DFT results

Task: estimate the DFT-HSE06 result for the V_N-Mg_Al complex in AlN (charge -1, spin 1/2, about Cs symmetry, nucleus: Al with 3 N at 1.90 Å, with the most spin) (remark: the isotropic part lacks core polarization).
Answer: isotropic ²⁷Al hyperfine coupling a 413 MHz and axial ²⁷Al hyperfine coupling b (A∥ = a + 2b) 26.7 MHz

Q: What does r2SCAN on HSE06 geometries give for the N_O-Mg_Al complex in corundum (Al2O3) (charge +3, spin 1/2, about C1 symmetry, nucleus: Al with 6 O at 1.79 to 2.15 Å, 2.56 Å from the atom with the most spin) (remark: the isotropic part lacks core polarization)?
A: The isotropic ²⁷Al hyperfine coupling a is 2.87 MHz and the axial ²⁷Al hyperfine coupling b (A∥ = a + 2b) is 1.37 MHz.